Computed values

Crystal, Theory, Remark, Result
a single Cu adatom on Cu(111) with Ti in a quarter of its top layer, transition-state theory on r2SCAN+rVV10, not checked against measurements; the added element's arrangement is assumed, k_hop per path along the easiest direction (T = 25 °C) 8700 s⁻¹; k_hop per path along the easiest direction (T = 100 °C) 450000 s⁻¹; k_hop per path along the easiest direction (T = 250 °C) 3.9e+07 s⁻¹; k_hop per path along the easiest direction (T = 400 °C) 4.7e+08 s⁻¹
palladium adatom on molybdenum (110), transition-state theory on r2SCAN+rVV10, this method missed its lab check on barriers, k_hop per path along the easiest direction (T = 25 °C) 31000 s⁻¹; k_hop per path along the easiest direction (T = 100 °C) 1.1e+06 s⁻¹; k_hop per path along the easiest direction (T = 250 °C) 6e+07 s⁻¹; k_hop per path along the easiest direction (T = 400 °C) 5.6e+08 s⁻¹
single Ru adatom on a pseudomorphic Pt monolayer on Ru(0001), transition-state theory on r2SCAN+rVV10, "not checked against measurements; the added element's arrangement is assumed; only a scale, as the barrier is under 3 kT", k_hop per path along the easiest direction (T = 250 °C) 1.3e+11 s⁻¹; k_hop per path along the easiest direction (T = 400 °C) 2.3e+11 s⁻¹